- C10H15Br2Cl3O [P21]: r²SCAN+rVV10 volume per atom 11.5 A^3/atom
- Sc2Co5GaSi2 (scandium cobalt gallium silicide) [P4/mbm, No. 127]: r²SCAN volume per atom 13.2 A^3/atom